First-principles data

Formula & Space group & Case & Method & Result \\
\hline
Ga2 Na2 Se1 Te3 & Fmm2 & (010) in-plane biaxial strain of -1.2% & PBEsol & largest Ga–ligand distance in the first coordination shell 2.648 Å; strain along the (010) plane normal 0.738 % \\
Fe1 Ga1 I6 & Cm & pressurized to 1 GPa & HSE06+D3 & largest Ga–ligand distance in the first coordination shell 2.653 Å; change in cell volume -13.61 % \\